DFT results

uncomplexed tin point defect in HfO$_{2}$ with μ(O) at −4 eV relative to its reference | VASP (PBEsol, Makov-Payne) | thermal trap depth of the first electron: 0.444 eV | optical depth of the first trapped electron: 1.40 eV | effective correlation energy U_eff: -0.226 eV | binding energy E$_{b}$: 0.000 eV